At the r2SCAN on HSE06 geometries level, a Zr atom occupying an Al lattice site next to a Ca atom occupying an Al lattice site (Zr(Al)–Ca(Al)) in wurtzite aluminum nitride [P6_3mc] (charge -1, spin 1/2, about Cs symmetry, nucleus: Ca with 4 N at 2.19 to 2.26 Å, part of the defect, 3.23 Å from the atom with the most spin) shows a calcium-43 NQCC of -1.24 MHz and a Voronoi spin population of the atom of 0.030 electrons.